First-principles data

* tetragonal CrLaSrO4 (space group I4mm): r²SCAN+U ρ 6.11 g/cm^3
* monoclinic FeRbS2 (space group C2/c): PBE ρ 3.13 g/cm^3, formation energy with respect to competing phases -59 meV atom⁻¹, atomization energy per atom 3.82 eV/atom; vs experimental value: density = 3.21 g/cm³ (X-ray density, X-ray diffraction)
* BaGa2As2 (space group P21/c): r²SCAN+rVV10 ρ 5.56 g/cm^3, formation energy with respect to competing phases -30 meV atom⁻¹, atomization energy per atom 3.70 eV/atom; vs experimental value: BaGa2As2 (phase not stated): density = 5.53 g/cm³ (200 K, calculated from X-ray cell)
* vacancy-ordered double perovskite Cs2TeI6: r2SCAN ρ 4.55 g/cm^3, formation energy with respect to competing phases -83 meV atom⁻¹, atomization energy per atom 2.19 eV/atom; vs experimental value: density = 4.7 g/cm³ (cubic)
* orthorhombic Ni3La4O10 (space group Cmce): r2SCAN ρ 7.15 g/cm^3, formation energy with respect to competing phases -3 meV atom⁻¹, atomization energy per atom 6.11 eV/atom, electronic density of states at the Fermi level N(E_F) 0.11 per eV per atom; vs experimental value: Ni3La4O10 (Fmmm): density = 7.16 g/cm³ (powder, 298 K, from literature cell parameters, X-ray density)
* cubic Cu7LaO12 (space group Im-3): r2SCAN ρ 6.65 g/cm^3, formation energy with respect to competing phases 4 meV atom⁻¹, atomization energy per atom 4.30 eV/atom
* GdLiCs2Cl6 elpasolite: PBE ρ 3.51 g/cm^3, formation energy with respect to competing phases 0 meV atom⁻¹, atomization energy per atom 3.70 eV/atom
* BiZnO2I (space group P4mm): r²SCAN+D4 ρ 7.05 g/cm^3, formation energy with respect to competing phases 68 meV atom⁻¹
* rhombohedral MnNiTl2O6 (space group R3): r²SCAN+U ρ 9.18 g/cm^3, formation energy with respect to competing phases 38 meV atom⁻¹
* YPtGe (space group Cmc21): r2SCAN ρ 10.01 g/cm^3, formation energy with respect to competing phases 43 meV atom⁻¹, atomization energy per atom 5.75 eV/atom, electronic density of states at the Fermi level N(E_F) 0.65 per eV per atom
* trigonal Al2EuGe2 (space group P-3m1): r2SCAN ρ 5.27 g/cm^3, atomization energy per atom 3.94 eV/atom, electronic density of states at the Fermi level N(E_F) 0.27 per eV per atom
* KBO2 (space group R-3c): r2SCAN ρ 2.40 g/cm^3, formation energy with respect to competing phases -49 meV atom⁻¹, atomization energy per atom 5.65 eV/atom; vs experimental value: density = 2.3 g/cm³ (298 K)
* tetragonal FeBa4O5 (space group P-4m2): r²SCAN+U ρ 5.94 g/cm^3, formation energy with respect to competing phases 29 meV atom⁻¹
* monoclinic Ti2MgN2Cl4 (space group C2/m): r²SCAN+rVV10 ρ 2.63 g/cm^3, formation energy with respect to competing phases 181 meV atom⁻¹, atomization energy per atom 4.76 eV/atom
* hexagonal Be3Co2Gd (space group P6/mmm): r2SCAN ρ 6.81 g/cm^3, atomization energy per atom 4.23 eV/atom, electronic density of states at the Fermi level N(E_F) 0.66 per eV per atom
* NdMnSiH (space group P4/nmm): r2SCAN ρ 5.84 g/cm^3, formation energy with respect to competing phases -25 meV atom⁻¹, electronic density of states at the Fermi level N(E_F) 0.03 per eV per atom
* orthorhombic As (space group Cmmm), without spin polarization: PBE ρ 6.04 g/cm^3, atomization energy per atom 2.80 eV/atom, electronic density of states at the Fermi level N(E_F) 0.46 per eV per atom; vs experimental value: As (R-3m): cohesive energy = 303 kJ/mol (atomisation enthalpy); As (grey, R-3m): density = 5.73 g/cm³ (293 K)
* tetragonal MnBaNH (space group P4/nmm): r2SCAN ρ 5.51 g/cm^3, formation energy with respect to competing phases 89 meV atom⁻¹, atomization energy per atom 3.67 eV/atom
* Tl2AgBSe4 (space group P-1): PBEsol ρ 7.25 g/cm^3
* monoclinic Pd4Y5 (space group C2/c): r2SCAN ρ 6.58 g/cm^3, atomization energy per atom 4.90 eV/atom, electronic density of states at the Fermi level N(E_F) 0.72 per eV per atom
* triclinic HfMoO7Te (space group P-1): r²SCAN+D4 ρ 5.08 g/cm^3, formation energy with respect to competing phases 19 meV atom⁻¹
* tetragonal PdTl2Cl4 (space group P4/mmm): r²SCAN+rVV10 ρ 5.26 g/cm^3, formation energy with respect to competing phases 11 meV atom⁻¹, atomization energy per atom 3.07 eV/atom
* orthorhombic MnCuTeO6 (space group Pnn2): r²SCAN+U ρ 5.77 g/cm^3, formation energy with respect to competing phases 24 meV atom⁻¹
* monoclinic GaTl3F6 (space group P21/c): PBE ρ 6.85 g/cm^3, formation energy with respect to competing phases -17 meV atom⁻¹, atomization energy per atom 3.72 eV/atom
* monoclinic AuAgS (space group C2/c): r²SCAN+rVV10 ρ 9.16 g/cm^3, atomization energy per atom 3.44 eV/atom; vs experimental value: AuAgS (petrovskaite): density = 9.44 g/cm³ (X-ray density)
* half-Heusler AlLiSi: r²SCAN+rVV10 ρ 2.00 g/cm^3, formation energy with respect to competing phases -96 meV atom⁻¹, atomization energy per atom 3.64 eV/atom
* cubic Lu3S4 (space group I-43d): PBE ρ 7.96 g/cm^3, formation energy with respect to competing phases 128 meV atom⁻¹, atomization energy per atom 5.38 eV/atom, electronic density of states at the Fermi level N(E_F) 0.64 per eV per atom
* rock-salt CsF (space group Fm-3m): PBE ρ 4.41 g/cm^3, formation energy with respect to competing phases -1258 meV atom⁻¹, atomization energy per atom 3.57 eV/atom; vs experimental value: density = 4.65 g/cm³, cohesive energy = 164.5 kcal/mol
* monoclinic AuAg2Cs3Sb2 (space group C2/m): r2SCAN ρ 5.82 g/cm^3, formation energy with respect to competing phases -4 meV atom⁻¹, atomization energy per atom 2.53 eV/atom
* X1-Gd2SiO5: r2SCAN ρ 6.77 g/cm^3, formation energy with respect to competing phases -40 meV atom⁻¹, atomization energy per atom 6.93 eV/atom; vs experimental value: density = 6.71 g/cm³ (298 K, Ce-activated)
* rhombohedral Tc2NiMgO6 (space group R3): r²SCAN+U ρ 5.90 g/cm^3
* Ba3SrTa2O9 (space group P-3m1): r2SCAN ρ 7.16 g/cm^3, formation energy with respect to competing phases -31 meV atom⁻¹, atomization energy per atom 6.57 eV/atom